Within LDA, hexagonal zirconium(IV) selenide [P6₃mc] is found to have a harmonic mean of the directional hole effective masses of 0.248 m₀.

Within r2SCAN+D3(BJ)-ATM, Cs2KLi3Se3O12 [Imm2] (remark: doubtful) is found to have a harmonic mean of the directional hole effective masses of 2.494 m₀.

Within rVV10, a free-standing 2D crystal of triclinic Re₂SeTe₃ [P1̄] (1-layer) is found to have a harmonic mean of the directional hole effective masses of 0.937 m₀.

tetragonal RbMgAgTe₂ [I4̄m2] was studied in SOGGA (remark: doubtful), where its harmonic mean of the directional hole effective masses equals 0.962 m₀.

monoclinic Cd₂Hg₂ZnS₅ [Cm] was studied in PBEsol, where its harmonic mean of the directional hole effective masses equals 0.164 m₀.

orthorhombic InGaSe₂ [Pmma] was studied in OFR2, where its harmonic mean of the directional hole effective masses equals 0.282 m₀.

orthorhombic Mg₂CdS₂Se [Cmc2₁] was studied in r2SCAN, where its harmonic mean of the directional hole effective masses equals 0.692 m₀ and its median energy of optical excitations equals 6.821 eV.

YBiNb2O8 [I-4] was studied in r2SCAN, where its harmonic mean of the directional hole effective masses equals 1.590 m₀ and its BiNbO₄–YNbO₄ mixing energy (I41/a endmembers as reference) equals 4.060 meV per atom.

Within PBEsol, half-Heusler HfPtPb [F4̄3m] is found to have a harmonic mean of the directional hole effective masses of 0.260 m₀, a G_VRH of 58.43 GPa, a Young's modulus E in the Hill approximation of 153.8 GPa, an elastic stiffness coefficient c11 of 206.4 GPa and an elastic stiffness coefficient c12 of 106.5 GPa.

NaLi3C4N4 [Pm] was studied in v2-sregTM (remark: doubtful), where its harmonic mean of the directional hole effective masses equals 5.624 m₀.

cubic Nb₄Co₄Si₃Ge [P4̄3m] was studied in PBEsol, where its harmonic mean of the directional hole effective masses equals 0.550 m₀, its G_VRH equals 112.5 GPa, its Young's modulus E in the Hill approximation equals 285.9 GPa, its highest zone-center phonon frequency of the computed cell equals 374.3 cm-1, its NbCoGe–NbCoSi mixing energy (F4̄3m endmembers as reference) equals 0.310 meV per atom and its Poisson's ratio ν_H in the Hill approximation equals 0.270.

monoclinic CaSnGe₃O₉ [C2] was studied in r2SCAN (remark: doubtful), where its harmonic mean of the directional hole effective masses equals 4.239 m₀.

tetragonal MgLi₂SiS₄ [I4̄2m] was studied in optB88-vdW, where its harmonic mean of the directional hole effective masses equals 1.465 m₀, its G_VRH equals 19.27 GPa, its Young's modulus E in the Hill approximation equals 50.43 GPa, its elastic stiffness coefficient c11 equals 66.61 GPa, its elastic stiffness coefficient c12 equals 43.37 GPa and its elastic stiffness coefficient c13 equals 32.99 GPa.

Within PBEsol, orthorhombic Sr₄TaNb₃O₁₄ [Amm2] (remark: doubtful) is found to have a harmonic mean of the directional hole effective masses of 2.910 m₀.

Ba2AlGa3O8 [P3] was studied in WC (remark: doubtful), where its harmonic mean of the directional hole effective masses equals 2.196 m₀.

tetragonal B₂Si₂Ge₂AsP [P4̄] was studied in r2SCAN, where its harmonic mean of the directional hole effective masses equals 0.232 m₀ and its BSiGeAs–BSiGeP mixing energy (P4̄ endmembers as reference) equals 4.895 meV per atom.